Simulation summary

Compound	Symmetry	System	Theory	Remark	Result
Zn3Li3Rb3TeS5	Imm2	S-site P	r2SCAN+rVV10, against HSE06's band edges	-	dopant acceptor level above the valence-band top 0.69 eV; defect's deepest level, from the nearer band edge 0.69 eV
Zr7Sr16TeO32	P1	-	r2SCAN0	-	volume 15.3 Å³ per atom
Ti15PbRb16O40	Cm	neutral O vacancy defect	r2SCAN+U	-	change of the net moment by a vacancy 0.00 μB
orthorhombic MgSiN2	Pna21	(120) surface	LDA	-	surface energy 2.41 J/m²
Ag3In4O8	R-3m	-	r²SCAN	-	volume 15.6 Å³ per atom
BaGeC	Cmcm	-	r²SCAN	-	bulk modulus 52 GPa
PtY2Te2	Pnma	-	HSE	-	calculated band gap 0.00 eV
cubic inverse perovskite Sr3GeO	-	-	HSE	-	calculated band gap 0.24 eV
Mo6Mg2GdNaO16	P3m1	-	r2SCAN+U	the magnetic order is undecided	largest atomic moment 6.83 μB; magnetisation 0.27 T; lead of parallel spins over the best other order 0.0 meV per magnetic atom
In3Mg2	Cmmm	-	r2SCAN+rVV10	-	density 5.64 g/cm³; energy above competing phases -3 meV/atom; cohesive energy 2.43 eV/atom; states at Fermi level 0.35 per eV per atom
PbGaF5	P212121	-	r²SCAN	-	shear modulus 24 GPa; Young's modulus 61 GPa
ThSiSeS3	C2	-	r²SCAN	-	net moment 0.00 μB per atom
HfNI	R-3m	-	HSE	-	calculated least direct gap 2.94 eV; calculated band gap with spin-orbit coupling 1.35 eV
Mo2NiPt	Pmma	(100) surface, no spin	r²SCAN	-	surface energy 2.51 J/m²
GeSi11C12	R3m	-	HSE06+D3	-	net moment 0.00 μB per atom
TaS2Cl2	P-1	-	r²SCAN	-	net moment 0.00 μB per atom